Simulation summary

formula  space group  case  functional  remark  result
ZrMoN2  Pnma  -  r2SCAN+DMFT at 600 K with no U on the anions  -  conductivity spectral weight from 0 to 0.5 eV in DMFT, normalised to its band-theory value 98 %; DMFT luminous transmittance of a 10 nm thick film 26 %; DMFT solar absorptance of a flat metal surface 53 %; α_DMFT(λ = 633 nm) 37.9 per μm; DMFT-calculated reflectivity R at λ = 633 nm 43 %; band gap in the paramagnetic state (DMFT optics) 0.0 eV
LaCoSb2  P4/nmm  -  LDA  the magnetic order is undecided  largest site-resolved magnetic moment 0.70 μ_B; μ0M 0.00 T; abs(P(EF)) 0.00 %; E(lowest non-FM order) − E(FM) 0.0 meV per magnetic atom
VSiO3  R-3  -  r2SCAN+U  -  shear modulus μ 141 GPa; Young's modulus 351 GPa
BaCeAs2  R-3m  temperature: 300  r2SCAN+rVV10  -  c-axis lattice thermal conductivity at 300 K from the Boltzmann transport equation with r2SCAN 7.94 W/m-K